Calculated properties

PET-OMat-S (machine-learned potential) gives Ga2 In1 N1 Sb2 [#8] a shear modulus (Hill average) of 26.52 GPa, a Young's modulus (Hill average) of 68.50 GPa, a Poisson's ratio (Hill average) of 0.291, a longitudinal speed of sound in a polycrystal of 3.916 km/s, a transverse speed of sound in a polycrystal of 2.125 km/s and an elastic Debye temperature of 244.3 K.
PET-OMAD-S (machine-learned potential) gives Cu6 S5 Se1 [#160] a shear modulus (Hill average) of 16.66 GPa, a Young's modulus (Hill average) of 47.09 GPa, an elastic constant C11 of 110.3 GPa, an elastic constant C12 of 80.27 GPa, an elastic constant C13 of 74.68 GPa and an elastic constant C33 of 131.3 GPa.
PET-MAD-S 1.6 (machine-learned potential) gives Au2 Cu1 P1 [#123] a shear modulus (Hill average) of 24.22 GPa, a Young's modulus (Hill average) of 68.65 GPa, an elastic constant C11 of 145.2 GPa, an elastic constant C12 of 127.2 GPa, an elastic constant C13 of 121.0 GPa and an elastic constant C33 of 242.9 GPa.
PET-OMat-S (machine-learned potential) gives HfTa2Se4 [C2/m] a shear modulus (Hill average) of 51.73 GPa, a Young's modulus (Hill average) of 131.3 GPa, a Poisson's ratio (Hill average) of 0.270, a longitudinal speed of sound in a polycrystal of 4.082 km/s, a transverse speed of sound in a polycrystal of 2.292 km/s and an elastic Debye temperature of 276.9 K.
MACE-MPA-0+D3(BJ) (machine-learned potential) predicts that Nb1 O8 Ta1 Y2 [#3] has a shear modulus (Hill average) of 65.00 GPa, a Young's modulus (Hill average) of 170.3 GPa, a Poisson's ratio (Hill average) of 0.310, a longitudinal speed of sound in a polycrystal of 6.052 km/s, a transverse speed of sound in a polycrystal of 3.177 km/s and an elastic Debye temperature of 456.3 K.
PET-OMat-S (machine-learned potential) gives Fe2 Mg4 Rh8 Ti1 Zr1 [#139] a shear modulus (Hill average) of 68.93 GPa, a Young's modulus (Hill average) of 179.9 GPa, an elastic constant C11 of 227.0 GPa, an elastic constant C12 of 116.0 GPa, an elastic constant C13 of 116.5 GPa and an elastic constant C33 of 229.1 GPa.
PET-OMat-S (machine-learned potential) predicts that Co1 Cr2 Se6 Ti1 [#146] has a shear modulus (Hill average) of 37.20 GPa, a Young's modulus (Hill average) of 95.02 GPa, an elastic constant C11 of 112.3 GPa, an elastic constant C12 of 51.89 GPa, an elastic constant C13 of 51.30 GPa and an elastic constant C33 of 106.5 GPa.
PET-OMat-S (machine-learned potential) gives Co2Pt2NiAl [C2/m] a shear modulus (Hill average) of 75.97 GPa, a Young's modulus (Hill average) of 201.1 GPa, a Poisson's ratio (Hill average) of 0.324, a longitudinal speed of sound in a polycrystal of 4.791 km/s, a transverse speed of sound in a polycrystal of 2.447 km/s and an elastic Debye temperature of 347.6 K.
MACE-MPA-0 (machine-learned potential) gives Al1 Co4 Ru3 [#8] a shear modulus (Hill average) of 75.10 GPa, a Young's modulus (Hill average) of 202.5 GPa, a Poisson's ratio (Hill average) of 0.348, a longitudinal speed of sound in a polycrystal of 5.830 km/s, a transverse speed of sound in a polycrystal of 2.812 km/s and an elastic Debye temperature of 406.9 K.
GGA-PBEsol gives Ag2 Ba2 Hf1 S5 [#12] a shear modulus (Hill average) of 29.33 GPa, a Young's modulus (Hill average) of 76.83 GPa, a Poisson's ratio (Hill average) of 0.310, a longitudinal speed of sound in a polycrystal of 4.206 km/s and a transverse speed of sound in a polycrystal of 2.208 km/s.
PET-OMat-S (machine-learned potential) gives Ga1 Pd6 Zr1 [#65] (Cmmm atomic arrangement) a shear modulus (Hill average) of 55.34 GPa, a Young's modulus (Hill average) of 148.2 GPa, a highest zone-centre vibration of the computed cell of 209.2 cm⁻¹, an energy relative to the P4/mmm order of 34.67 meV/atom, a Poisson's ratio (Hill average) of 0.339 and a longitudinal speed of sound in a polycrystal of 4.644 km/s.
PET-MAD-S 1.6 (machine-learned potential) gives Hg1 V8 [#139] a shear modulus (Hill average) of 45.70 GPa, a Young's modulus (Hill average) of 125.0 GPa, an elastic constant C11 of 210.8 GPa, an elastic constant C12 of 121.5 GPa, an elastic constant C13 of 130.8 GPa and an elastic constant C33 of 222.9 GPa.
PET-OMat-S (machine-learned potential) gives Mg6 Se5 Te1 [#12] a shear modulus (Hill average) of 37.84 GPa, a Young's modulus (Hill average) of 92.65 GPa, a Poisson's ratio (Hill average) of 0.224, a longitudinal speed of sound in a polycrystal of 5.016 km/s, a transverse speed of sound in a polycrystal of 2.991 km/s and an elastic Debye temperature of 352.5 K.
SevenNet-0 (machine-learned potential) predicts that Ti6Al2O [Fm-3m] (on the lattice of Ti6In2O) has a shear modulus (Hill average) of 26.64 GPa, a Young's modulus (Hill average) of 73.33 GPa, an elastic constant C11 of 119.4 GPa, an elastic constant C12 of 88.47 GPa, an elastic constant C44 of 38.31 GPa and a Poisson's ratio (Hill average) of 0.376.
r²SCAN predicts that Zr3N [P6322] (on the lattice of Zr3O) has a shear modulus (Hill average) of 67.89 GPa, a Young's modulus (Hill average) of 177.2 GPa, an elastic constant C11 of 240.8 GPa, an elastic constant C12 of 118.8 GPa, an elastic constant C13 of 94.71 GPa and an elastic constant C33 of 263.5 GPa.
GGA-PBEsol gives β-calcium nitride a shear modulus (Hill average) of 40.05 GPa, a Young's modulus (Hill average) of 102.4 GPa, an elastic constant C11 of 137.6 GPa, an elastic constant C12 of 60.96 GPa and an elastic constant C13 of 44.27 GPa.